Calculated properties

Sn2SrBaP2 (P4mm) | DFT (PBEsol) | electron-phonon-coupling-weighted log-average phonon energy 8.1 meV | London penetration depth λ_L in the clean limit 63 nm | ξ_0 (clean limit) 625 nm | superconducting gap variation over the Fermi surface 79 % | twice the first moment of the Eliashberg function α²F(ω) 76 meV²
LiAlS2 (I-42d) | an optimally tuned hybrid (PBE-based) | calculated direct–fundamental bandgap difference (optimally tuned hybrid functional) 0.00 eV | tuned short-range Fock exchange fraction α 38.1 % | quadratic spread of the Wannier function used to tune the functional 1.86 Å²
InZn2AgTe4 (Pmn2_1) | r²SCAN+rVV10 | hole effective mass in the heaviest direction 1.12 m0 | vertical energy spacing from the valence band edge to the next band below 0.05 eV | closest approach in energy of the next band to the lowest conduction band in the vicinity of the CBM 0.36 eV | smallest energy separation to the next band among states near the valence band maximum 0.00 eV | absolute CBM offset between spin channels 0.00 eV | splitting between the spin-up and spin-down valence band maxima 0.00 eV
mullite-type Al4Bi2O9, temperature: 300, bands: hse06, carriers: holes, doping: 19 | strained cells' levels (r²SCAN, without spin-orbit coupling) | deformation potential E_def of the valence band 1.0 eV
SnPtMgLi (F-43m) | anisotropic Eliashberg theory in PBEsol | anisotropic Eliashberg T_c 0.0 K
RbB5C (Pmc21) | DFT (r2SCAN) | total magnetic moment per atom 0.0 μB/atom
CdAc2Tl2Se5 (P3m1) | DFT (r2SCAN) | heat of formation -1.5 eV/atom
HgK2O2 (I4/mmm) | hybrid DFT (HSE06) | calculated band gap 3.4 eV
MoZrP (P-62m) | DFT (r2SCAN) | solar absorption efficiency of a flat surface 48 % | plasmonic figure of merit −ε′/ε″ at 633 nm 0.00 | power reflection coefficient at 633 nm 53 % | luminous transmittance in daylight (10 nm film) 15 % | 633 nm reflectivity contrast between light polarizations 0 points | ⟨ε_2^inter⟩ (λ = 800–2500 nm) 22.1
delafossite AgAlO2 (R-3m) | hybrid DFT (HSE06) | heat of formation -2.0 eV/atom
MgNiO3 (R-3) | hybrid DFT (HSE06) | calculated direct gap E_g^dir 3.19 eV
AlBe2LiS4 (I-4) | DD-r²SCANH | DD-r2SCANH minimum direct gap minus fundamental gap 0.00 eV